Computed values

Compound & Symmetry & Case & Method & Remark & Result \\
\hline
H at the asymmetric 52.2° grain boundary (3 -4 0)/(2 -11 10) (Σ75) in fcc Ir & - & lowest arrangement found, 3.61 solute atoms per nm² & GGA-PBEsol & not checked against measurements & average segregation energy per solute atom, referenced to the solute's most stable site in bulk Ir (negative = bound) -0.84 eV \\
interstitial O in a stack of monoclinic HfO2(010) between Mo(110) electrodes & - & 9.8 Å from the electrode's outer plane at interface 1, in the monoclinic HfO2, 9.4×10¹³ per cm² & HSE06 hybrid DFT & one site in one model; the defect moves or rebonds away from this site; a lone defect's would differ; only one void was searched; not checked against measurements & formation energy at the Fermi energy of the electrode, using the O$_2$ molecule as the chemical potential reference -1.86 eV \\
reaction CoF$_3$(g) + e⁻ → CoF$_2$⁻(g) + F(g) & - & - & PBE0-D3(BJ)//ωB97X-D3(BJ) & not checked against measurements & thermochemical threshold at 0 K 1.16 eV \\
a-In–Ga–Zn–O with cation ratio In:Ga:Zn = 4:1:1 & - & O atom (neighbours Ga at 1.82 Å (which has 4 O), In at 2.06 Å (4 O), In at 2.08 Å (6 O)), defect-free, melt-quenched sample 2, broadened by 1 eV, energy scale aligned to the experimental peak of ZnO & r²SCAN with a full core hole & not checked against measurements; a learned potential made the glass & peak absorption cross section at the oxygen K edge (1st peak out of 3) 0.97 Mb; peak absorption cross section at the oxygen K edge (2nd peak out of 3) 1.04 Mb; O K-edge XAS peak height (absolute cross section, 3rd of 3 peaks) 0.44 Mb \\
one excess Ca atom in hydrogenated a-SiN at 20 at.% H & - & charge: 0, configurational average over supercells & r2SCAN meta-GGA & the glass is a bond-switching model & Bader charge on the calcium (Ca) atom at the migration transition state 1.59 e; total spin moment at the transition state (TS) of the hop 0 μB; nearest-neighbour distance of Ca at the migration saddle point 2.12 Å; glass strain energy at the top of the migration barrier 6.23 eV \\
O vacancy near the amorphous Al$_2$O$_3$/amorphous InGaZnO$_4$ interface & - & 0.7 Å into the amorphous InGaZnO4 from interface 2, total charge +2, reaction: H in the O vacancy + H on a nearby anion → the vacancy + H2 & HSE06 + transition-state theory with a kT/h prefactor & one path at one site in one model; may include a change elsewhere in the stack; not checked against measurements & log10 of the forward rate constant (s⁻¹) from the ZPE-corrected barrier at 125 °C -0.5; log10 of the forward rate constant (s⁻¹) from the ZPE-corrected barrier at 400 °C 5.2; log10(k$_{rev}$/s⁻¹) with zero-point energy correction at 125 °C 9.9; log10(k$_{rev}$/s⁻¹) with zero-point energy correction at 400 °C 11.4 \\
NaCl-type AlN with 4.17% Mg and 2.08% Ta substitution on the cation sublattice & - & fully relaxed, single Al$_{45}$Mg$_2$TaN$_{48}$ SQS & r²SCAN+rVV10 & - & effective coordination of Al atoms 5.9; average first-shell bond length of Al 2.022 Å; effective coordination of Ta atoms 6.0; average first-shell bond length of Ta 2.056 Å; effective coordination of Mg atoms 6.0; average first-shell bond length of Mg 2.110 Å \\
HCOOH* → HCO* + OH* on Co(0001) & - & - & rev-vdW-DF2 & not checked against measurements & reaction energy for separately adsorbed reactants and products -0.39 eV \\
w-GaN & - & (0001) epitaxial film, in-plane biaxial strain +1% & DFT-LDA & not checked against measurements & lattice parameter a 3.184 Å; unit-cell edge c 5.116 Å \\
GeSi3 & P-4m2 & Ni on Si's site, an ordered alloy, on the 1c site with 4 Si neighbours at a mean 2.36 Å & DD-RSH-CAM & a further charge may be stable; a charge may not be stable; this method missed its lab check & minimum stable charge q$_{min}$ -2 e \\
O/W(110) with 10.6 O atoms nm⁻² adsorbed on the originally clean surface & - & reaction O(g) → O(surface), 0.85 nm² surface cell & RPBE//r²SCAN+rVV10 & r2SCAN+rVV10 missed its lab check & mean reaction energy between zero coverage and this coverage -6.58 eV \\
a-In–Ga–Zn–O with cation ratio In:Ga:Zn = 2:1:2 & - & O atom (bonded to 1 In and 3 Zn; 3.17 Å from the defect) at an O vacancy holding one H (charge -1; as H on metal; the missing O was bonded to 2 In and 2 Zn; nearest metals Zn at 2.0 Å, In at 2.1 Å, In at 2.3 Å, Zn at 2.4 Å and Ga at 2.7 Å) & LAK on r²SCAN geometries & such values missed their lab check; a learned potential made the glass; it may ionize in a larger cell; metals trap two of the electrons, and in HSE06 such forms are almost never as stable as charge +1 & ¹⁷O NMR quadrupolar coupling parameter C_Q 1.42 MHz \\
Si & - & hafnium interstitial defect, charge +2, spin 1, about C3v symmetry, nucleus: Si with 4 Si at 2.35 to 2.36 Å, 5.96 Å from the atom with the most spin, mean of 3 alike & HSE06 hybrid DFT & the ground state is unsure; the isotropic part lacks core polarization & ²⁹Si A-tensor principal component of least magnitude -6.13 MHz; ²⁹Si A-tensor principal component of second-largest magnitude -6.20 MHz; largest-magnitude principal value of the ²⁹Si hyperfine tensor -7.05 MHz \\
Ge-Ge bond cleavage by HCl in the germanium cluster model GeH$_2$(GeH$_3$)-GeH$_3$ in water & - & with 3 extra waters treated explicitly, 1 mol L⁻¹ preassembled etchant, direct pathway involving no adduct & PBE0-D3(BJ)/SMD//B3LYP-D4 & this method missed its lab check & ΔG(separated reactants → reactant complex) at 25 °C 24.7 kJ/mol; ΔG(separated reactants → TS, 25 °C) for concerted Ge–Cl formation, Ge–Ge cleavage and 2 H transfers 143.9 kJ/mol; free energy of the product complex with respect to the isolated reactants at 25 °C 32.2 kJ/mol \\
Si–O bond rupture in Si(OH)$_2$F-OH on reaction with H$_3$PO$_4$ in aqueous medium & - & plus 3 explicit H2O, etchant conc. 1 M, proceeding associatively & PBE0-D3(BJ)/SMD//B3LYP-D4 & this method missed its lab check & Δ‡G at 25 °C (greatest increase from the reactants or any preceding local minimum) 42.4 kJ/mol; base-10 logarithm of the per-bond Eyring rate in s⁻¹ at 25 °C and an etchant concentration of 1 mol L⁻¹ 5.4 \\
β-Si3N4(0001) with 6.0 OH and 6.0 NH per nm² & - & reaction O-H* + HfCp(NMe2)3 → O-Hf(C5H5)(NMe2)2* + HNMe2 (HfCp(NMe2)3 = (cyclopentadienyl)tris(dimethylamido)hafnium), 1.50 nm² cell, gas at 10 Pa & transition-state theory on optB88-vdW//r²SCAN+rVV10 & r2SCAN+rVV10 missed its lab check on sticking probabilities; an upper limit; no saddle was found; the slab has a lower form & log10 of the reaction probability per surface collision at 250 °C 0.0 \\